{"compound": "BeSiP2", "space_group": "Pna21", "system": "(120) surface", "method": "r2SCAN", "ionization potential [eV]": 5.53}